{"compound": "hexagonal lanthanum oxide", "space_group": "P-3m1", "system": "Zr-for-La substitution paired with a N-for-O substitution, charge +3, spin 1/2, on the O site with 4 La at a mean 2.39 Å, about C1 symmetry, nucleus: N with 1 O at 1.36 Å, 1 Zr at 2.25 Å and 3 La at 2.57 to 3.26 Å, part of the defect and with the most spin", "method": "r²SCAN on HSE06 geometries", "remark": "in a test radical the isotropic part was over 25% off the all-electron value", "isotropic hyperfine parameter A_iso of ¹⁴N [MHz]": 44.1, "nitrogen-14 anisotropic hyperfine parameter (A∥ − a)/2 [MHz]": 34.1}
{"compound": "amorphous mixed oxide of indium, gallium and zinc in the atomic proportions 3:1:1", "system": "In atom (bonded to 5 O; 2.85 Å from the defect) at interstitial H (charge -1; as a hydroxyl; nearest metals In at 2.6 Å, Zn at 2.8 Å, In at 2.8 Å, In at 2.9 Å and In at 3.0 Å)", "method": "HSE06 on r²SCAN geometries", "remark": "such values missed their lab check, which had only other elements; a learned potential made the glass; it may ionize in a larger cell; metals trap two of the electrons, and in HSE06 such forms are almost never as stable as charge +1; includes a lasting rearrangement of the glass", "QCC C_Q for In-115 [MHz]": -319}
{"compound": "Ti substituting for Ni at the coincidence interface of NiAl(110) with Si-terminated 3C-SiC(111)", "system": "substituting on the most compressed Ni site, one solute atom per 1.16 nm², matched at 10:14 surface cells, rotated by 10.9°, SiC strained by 1.4% and -0.6%", "method": "r2SCAN", "remark": "not checked against measurements; an idealized interface, with no sites tried inside the SiC", "impurity segregation energy with respect to a substitutional lattice site in bulk NiAl (negative if bound) [eV]": 0.01}
{"compound": "(CH3)3CNH2* → CH3C(CH2)(CH3)NH2* + H* on acac-precovered Mo(110) (2.3 acac/nm²)", "system": "1.75 nm² cell, acac: acetylacetonate", "method": "harmonic transition-state theory on r²SCAN+rVV10//rev-vdW-DF2", "remark": "the same calculation in rev-vdW-DF2 missed its lab check on clean surfaces' barriers; the layer has a lower arrangement that the search missed; any barrier to entering the layer is left out; may be too fast, as any rise to the separated fragments isn't counted", "log10(sr) at 300 °C, with sr the reactive sticking coefficient without blocking by the layer": -2.0}
{"compound": "nitrogen at the coincidence-lattice interface between the (001) faces of Cu and TiN", "system": "areal solute density 1/0.83 nm⁻², commensurate 13:9 surface cells, θ = 33.7°, ε(TiN) = 1.5%, 1.5%", "method": "RPBE", "remark": "the same calculation in r2SCAN missed its lab check; an idealized interface, with no sites tried inside the TiN", "effect of solute on work of separation, per solute atom, Rice-Wang (positive = cohesion-enhancing, negative = embrittling), TiN-side fracture surface carrying the solute [eV]": 0.30}
{"compound": "Zn at the Σ7 (321) symmetric tilt boundary with a [-111] tilt axis in fcc copper", "system": "Cu-site substitution, solute areal density 4.18 nm⁻²", "method": "PBEsol + Landauer transport", "remark": "the same calculation in r2SCAN missed its lab check on pure metals' clean boundaries; may not be converged", "impurity-induced excess boundary resistance (resistance × area) [fΩ m²]": -0.025, "area-normalized resistance [fΩ m²]": 0.130, "average electron reflection coefficient [%]": 13.0, "Landauer–Büttiker conductance per unit area [×10¹⁵ S/m²]": 0.9970}
{"compound": "Rh", "space_group": "Fm-3m", "system": "step along [1-12] on the (110) surface, unreconstructed, one layer high, from the vicinal (13 11 -1) surface with terraces 13.1 Å wide", "method": "LDA on rescaled PBEsol geometries", "remark": "rough, as it depends on the slab's thickness; such dipoles came out smaller than the few measured ones", "electric dipole moment of one repeat length of step (positive for work function change ΔΦ < 0) [D]": 0.003}
{"compound": "Aurivillius-phase SrBi2Ta2O9", "space_group": "Cmc21", "system": "Si on Bi's site", "method": "DD-RSH-CAM + a hydrogenic model with r²SCAN's band mass", "remark": "this method missed its lab check", "ε(0/+1) − Ev [eV]": 4.43, "donor ionization energy (0/+1) [eV]": 0.00}
{"compound": "ordered In0.25Al0.75As", "space_group": "P-43m", "system": "Co-for-In substitution, alloy with an ordered atomic arrangement", "method": "r²SCAN with HSE06 band edges", "remark": "this method missed its lab check", "lower limit of the stable charge states [e]": -1}
{"compound": "SiH3CH3(ads) → SiH2CH3(ads) + H(ads) on TiSi2(111) (C54 phase, Si termination, Ti precoverage 17.6 nm⁻²)", "system": "in-plane cell area 1.36 nm²", "method": "optB88-vdW//rev-vdW-DF2", "remark": "not checked against measurements; the program warned about an electronic state; an adsorbed state may be short-lived; it may split as it lands", "ΔE_rxn (species adsorbed separately) [eV]": -0.79}
{"compound": "CoSi2 atomic layer deposition (thermal, dose order CoCp(CO)2, SiH3Cl, starting surface Co/Si-terminated CoSi2(110))", "system": "doses: 10 Pa for 2 s then 100 Pa for 10 s, with 5 s purges", "method": "a mean-field microkinetic model on RPBE//rev-vdW-DF2 (worse than guessing on published processes)", "remark": "this model missed its lab check; the precursor already loosens a ligand as it lands; the model has no sink for the precursor's carbon, so any that stays limits growth; saturation is unsure, as dense layers rebuild the surface; no growth of CoSi2, with solid C favoured; that may be false, as this functional puts deposition too far uphill", "net per-cycle Co growth at 400 °C [atoms/nm²]": 0.00, "net per-cycle Si growth at 400 °C [atoms/nm²]": 0.00}
{"compound": "bare Pt(111)", "system": "ordered monolayer of the carboxylic acid C12H24O2 (R-COOH → RCOO* + ½ H2, R = undecyl)", "method": "optB88-vdW on rev-vdW-DF2 geometries", "remark": "this kind of calculation missed its lab check", "packing density with the lowest energy per molecule among 3.75, 4.28 and 5 [molecules/nm²]": 5.00}